{"compound": "orthorhombic PtMg₂Sc", "space_group": "Cmcm", "system": "(0 4 1)-oriented surface", "method": "DFT (r2SCAN)", "surface energy per unit area [J/m2]": 1.11}
{"compound": "trigonal Zn₂Rh₃Sb", "space_group": "P-3m1", "system": "(10-13)-oriented surface", "method": "DFT (r2SCAN)", "surface energy per unit area [J/m2]": 1.29}
{"compound": "monoclinic Al₅Cu₄Ni", "space_group": "C2/m", "system": "(4 0 -1)-oriented surface, non-spin-polarized", "method": "DFT (r2SCAN)", "surface energy per unit area [J/m2]": 1.65}
{"compound": "monoclinic Ni₂NaO₄", "space_group": "P2/m", "system": "(0 0 1)-oriented surface", "method": "r2SCAN+U", "surface energy per unit area [J/m2]": 0.57}
{"compound": "orthorhombic CuPd₆Fe₂", "space_group": "Fmmm", "system": "(1 0 0)-oriented surface", "method": "DFT (r2SCAN)", "surface energy per unit area [J/m2]": 1.78}
{"compound": "tetragonal ZnErAsSe", "space_group": "P4/nmm", "system": "(1 1 1)-oriented surface", "method": "DFT (r2SCAN)", "surface energy per unit area [J/m2]": 0.57}
{"compound": "Hf5Hg3", "space_group": "I4/mcm", "system": "(111) surface", "method": "DFT (r2SCAN)", "surface energy per unit area [J/m2]": 1.67}
{"compound": "orthorhombic CuSbSe", "space_group": "Pnma", "system": "(0 1 1)-oriented surface", "method": "DFT (r2SCAN)", "surface energy per unit area [J/m2]": 0.38}
{"compound": "monoclinic ordered KTe₀.₅S₁.₅", "space_group": "P2₁/c", "system": "(0 1 1)-oriented surface", "method": "r2SCAN+rVV10", "surface energy per unit area [J/m2]": 0.21}
{"compound": "cubic Co₃Fe₁₃", "space_group": "Pm-3m", "system": "(2 1 0)-oriented surface", "method": "DFT (r2SCAN)", "surface energy per unit area [J/m2]": 2.68}
{"compound": "orthorhombic Sn₃KTe₄", "space_group": "Cmmm", "system": "(0 1 0)-oriented surface, alternative slab cut", "method": "r2SCAN+rVV10", "surface energy per unit area [J/m2]": 0.27}
{"compound": "orthorhombic InAgS₂", "space_group": "Pna2₁", "system": "(2 1 0)-oriented surface", "method": "DFT (r2SCAN)", "surface energy per unit area [J/m2]": 0.46}
{"compound": "HfTiB4", "space_group": "P6/mmm", "system": "(0001) surface", "method": "DFT (r2SCAN)", "surface energy per unit area [J/m2]": 4.13}
{"compound": "orthorhombic MoVB₂", "space_group": "Amm2", "system": "(0 0 1)-oriented surface", "method": "r2SCAN+rVV10", "surface energy per unit area [J/m2]": 3.91}
{"compound": "B2 LaMg", "space_group": "Pm-3m", "system": "(110) surface", "method": "DFT (r2SCAN)", "surface energy per unit area [J/m2]": 0.83}
{"compound": "Co4Pd5", "space_group": "I4/mmm", "system": "(100) surface", "method": "DFT (r2SCAN)", "surface energy per unit area [J/m2]": 1.82}
{"compound": "Ti3O2", "space_group": "R-3c", "system": "(10-11) surface", "method": "DFT (r2SCAN)", "surface energy per unit area [J/m2]": 1.89}
{"compound": "KN3O4", "space_group": "P21/c", "system": "(13-1) surface", "method": "DFT (r2SCAN)", "surface energy per unit area [J/m2]": 0.13}
{"compound": "Ag2CuSbSe4", "space_group": "I-42m", "system": "(001) surface", "method": "r2SCAN+rVV10", "surface energy per unit area [J/m2]": 0.41}
{"compound": "tetragonal MgAg₂SiTe₄", "space_group": "I-42m", "system": "(0 0 1)-oriented surface", "method": "DFT (r2SCAN)", "surface energy per unit area [J/m2]": 0.23}
{"compound": "TiTe5", "space_group": "Cmcm", "system": "(041) surface", "method": "DFT (LDA)", "surface energy per unit area [J/m2]": 0.18}
{"compound": "HfSbTe", "space_group": "Immm", "system": "(010) surface", "method": "r2SCAN+rVV10", "surface energy per unit area [J/m2]": 0.72}
{"compound": "monoclinic CsAsSe₂", "space_group": "P2₁/c", "system": "(1 1 -2)-oriented surface", "method": "DFT (r2SCAN)", "surface energy per unit area [J/m2]": 0.19}
{"compound": "Mn5Co6Ge", "space_group": "P-3m1", "system": "(01-14) surface", "method": "DFT (r2SCAN)", "surface energy per unit area [J/m2]": 2.31}